Task: estimate the r²SCAN + T-matrix and Boltzmann transport result for a vacancy on C's site in 4H-SiC (P63mc) (4H polytype, hexagonal (h) C site, charge +2, no free-carrier scattering, averaged over directions) (remark: this method missed its lab check on dopants that give free carriers; the defect's scattering is probably a little low; a lower structure may have been missed; this charge state may not be the stable one).
Answer: lattice thermal conductivity κL (300 K, 1e17 defects/cm³) 427 W/mK, lattice thermal conductivity (LTC) with 1 × 10^18 defects/cm^3 at room temperature 413 W/mK, κL at room temperature with 1 × 10¹⁹ defects/cm³ 337 W/mK and phononic thermal conductivity at room temperature with 1 × 10²⁰ defects per cubic centimeter 185 W/mK

Task: estimate the r²SCAN + T-matrix and Boltzmann transport result for a substitutional C impurity at the O site in α-aluminium oxide (R-3c) (charge state -2, free-carrier scattering neglected, defect concentration 1 × 10²⁰ cm⁻³, directionally averaged) (remark: this method missed its lab check on dopants that give free carriers; the defect's scattering is probably a little low; the change in the bonds probably reaches beyond the atoms calculated).
Answer: phonon thermal conductivity at room temperature with defect-induced force-constant changes but no mass difference 33.9 W/mK

Task: estimate the PBEsol (partly with r²SCAN force constants) + T-matrix and Boltzmann transport result for a substitutional Zr impurity at the Al site in w-aluminum nitride (charge state +1, free-carrier scattering neglected, defect concentration 1 × 10²⁰ cm⁻³, directionally averaged) (remark: the same calculation in r2SCAN missed its lab check on dopants that give free carriers; the defect's scattering is probably a little low).
Answer: LTC at room temperature with a 20 nm boundary MFP 28.1 W/mK, LTC at room temperature with a 100 nm boundary MFP 56.7 W/mK and LTC at room temperature with a 1000 nm boundary MFP 87.1 W/mK

Task: estimate the HSE06 (partly with r²SCAN force constants) + T-matrix and Boltzmann transport result for a substitutional La impurity at the Ga site in indium gallium zinc oxide (R3m) (ordered model, charge q = 0, n_def = 1×10²⁰ cm⁻³) (remark: the same calculation in r2SCAN missed its lab check; the real, disordered material conducts heat much less well).
Answer: κL (⊥ c, 300 K) 20.7 W/mK and lattice contribution to the thermal conductivity in the c direction at room temperature 15.9 W/mK